| Compound | Symmetry | Case | Method | Remark | Result |
|---|---|---|---|---|---|
| gas-phase reaction Ni(EtCp)2 → Ni(EtCp)(CH3) + cyclo[C(CH2)CHCHCHCH] | - | - | RPBE//PBE0-D3(BJ) | not checked against measurements | enthalpy change for the reaction at 298 K 182.4 kJ/mol |
| Fe on Mo's site in free-standing monolayer 2H-MoTe2 | - | - | hybrid DFT (HSE06) | the spin is unsure; may be a broken-symmetry spin state; such sites, shapes and spins missed their lab check | total spin moment, charge state 0 2 Bohr magnetons; total spin moment, charge state -2 2 Bohr magnetons |
| gas-phase ion-pair formation e⁻ + Zn(iBu) → Zn⁺ + iBu⁻ + e⁻ | - | - | ωB97M-V//ωB97X-D3(BJ) | not checked against measurements | thermochemical threshold Eth(0 K) 9.88 eV |
| the aqueous cleavage of the Si-N bond of Si(NH2)2F-NHSiH3 (a cluster model of silicon nitride) by two HF | - | 3 further explicit waters, etchant at 1 mol/L, its parts already together, associative path | ωB97M-V/C-PCM//B3LYP-D4 | this method missed its lab check; in ωB97M-V/SMD it lies below a neighboring minimum, so is no barrier from that side | Gibbs free energy of TS3 (Si-F bond formation) relative to the separated reactants at 25 °C -46.6 kJ/mol |
| O at an interstitial site in low-density amorphous InGaZnO4, ρ = 4.75 g cm⁻³ | - | at a site where it rests at charge 0 as a peroxide ion, with O bonded to Zn at 2.01 Å, In at 2.25 Å, and O bonded to Ga at 1.90 Å, In at 2.27 Å, Fermi level at the conduction band minimum, against ½O2 | DD-PBE0 | a learned potential made the glass; not checked against measurements, and a related check on crystals missed; a single hole may be bound too weakly; one site in one model; includes a lasting rearrangement of the glass; a lower form of another sort isn't counted | formation energy in charge state -1 -0.53 eV |
| freestanding (-111)-oriented monoclinic HfO2 (P21/c) thin film with a thickness of 5 cation layers | - | with 3 adsorbed HCl per face in a 44 Å² surface unit cell | r²SCAN+rVV10 | the same calculation in HSE06 missed its lab check; sensitive to the arrangement of H; the k-mesh can miss a band edge | IP (bulk VBM, average of both sides) 8.71 eV |
| vacancy-compensated Fe-doped Pca2₁ HfO2, Fe on 18.8% of cation sites and vacancies on 4.69% of O sites | - | unstressed, one Hf26Fe6O61 special quasi-random structure, single-domain, long axis labelled 1, positive 3 along the polarization relative to the fluorite parent phase | DFT (r2SCAN) | not checked against measurements | stiffness tensor element c44 66 GPa; stiffness tensor element c55 49 GPa; stiffness tensor element c66 92 GPa |
| zinc blende GeSi | - | calcium replacing germanium (CaGe), under the most favourable growth conditions for the dopant, Δμ_Ca = -1.65 eV and Δμ_Ge = 0 eV relative to the elemental phases | r²SCAN with HSE06 band edges | not converged with the cell's size; not checked against measurements | ΔEf(q = 0) with the Fermi energy at the VBM 4.63 eV; ΔEf(q = -1) with the Fermi energy at the VBM 5.04 eV; ΔEf(q = -2) with the Fermi energy at the VBM 5.72 eV; formation energy with the Fermi level at midgap 4.49 eV |
| amorphous Si3N4 with 4.3 NH2 and 4.3 NH per nm² | - | reaction N-H* + SiMe2(C2H4CF3)(NMe2) → N-SiMe2(C2H4CF3)* + HNMe2 (SiMe2(C2H4CF3)(NMe2) = (dimethylamino)dimethyl(3,3,3-trifluoropropyl)silane), 1.16 nm² cell, gas at 10 Pa | transition-state theory on HSE06-D3(BJ)//r²SCAN+rVV10 | r2SCAN+rVV10 missed its lab check on sticking probabilities; its edge-sharing tetrahedra may be unusually reactive; one patch of a glass that a learned potential made; the slab has a lower form | log10 of the net turnover frequency in s⁻¹ at 150 °C, neglecting competing reactions -10.3; log10 of the net turnover frequency in s⁻¹ at 250 °C, neglecting competing reactions -9.1; log10 of the net turnover frequency in s⁻¹ at 350 °C, neglecting competing reactions -8.2; log10 of the net turnover frequency in s⁻¹ at 450 °C, neglecting competing reactions -7.6 |
| 4H-SiC | P63mc, hexagonal | missing silicon atom neighboring fluorine replacing carbon (VSi–FC), 4H polytype, charge -2, spin 1/2, on the hexagonal site of Si and the quasi-cubic site of C, about C1 symmetry, nucleus: Si with 4 C at 1.84 to 1.89 Å, 1.84 Å from the atom with the most spin | hybrid DFT (HSE06) | - | Voronoi spin population of the atom 0.009 electrons; l = 0 projected spin population in the atom's PAW sphere -0.004 electrons; local p-channel spin population (PAW-sphere projection) -0.008 electrons; d-projected spin magnetization within the atom's PAW sphere 0.011 electrons |
| bare Cu(111) | - | HfI4 adsorbed on a full inhibitor layer of pyridine (bound by pyridine → C5H4N* + ½ H2; 4.7 per nm²), less one molecule per cell,, 1.48 nm² cell | transition-state theory on optB88-vdW//r²SCAN+rVV10 | not checked against measurements; the inhibitors move aside, over an unknown barrier; with estimated vibrations | Arrhenius desorption activation energy of the intact molecule at 250 °C 1.15 eV; log10[k_des,mol (s⁻¹)] at 150 °C 4.5; log10[k_des,mol (s⁻¹)] at 250 °C 7.1; log10[k_des,mol (s⁻¹)] at 350 °C 8.9 |
| perovskite cell of 8 BaTiO3 units with 1 of its titanium atoms replaced by tin | - | relaxed to zero stress | DFT (LDA) | not checked against measurements | energy of formation from the perovskites, 0.875 BaTiO3 + 0.125 BaSnO3 -5.7 meV per formula unit |